According to r²SCAN+U and HSE06, CaV4O8 in Cm has a static dielectric constant of 21.3. At the r2SCAN level, AgCu7 in P4/mmm, No. 123 shows a square root of the c-axis mean-square displacement (MSD) of Cu at 298 K of 0.086 Å, a r.m.s. amplitude of thermal vibration of Cu transverse to the c-axis at T = 298 K of 0.085 Å, a square root of the c-axis mean-square displacement (MSD) of Ag at 298 K of 0.080 Å and a r.m.s. amplitude of thermal vibration of Ag transverse to the c-axis at T = 298 K of 0.079 Å. At the r²SCAN and PBEsol+U level, RuMg2O4 in P4_122, No. 91 shows an optical permittivity ε_opt of 5.16, an ionic dielectric constant ε_ion of 20.9, an index of refraction of 2.27, a birefringence of 0.080, an electronic zero-frequency reflectivity R(0) of 0.151 and an optical polarizability of 10.5 Å³ per formula unit. According to r2SCAN, anhydrite II (CaSO4) has a thermal expansion contribution to the band gap temperature coefficient at 300 K of -0.25 meV/K, a zero-point lattice expansion (ZPLE) contribution to the band gap ZPR of -56 meV and a thermal expansion contribution to the band gap renormalization at 300 K (including zero-point expansion) of -106 meV.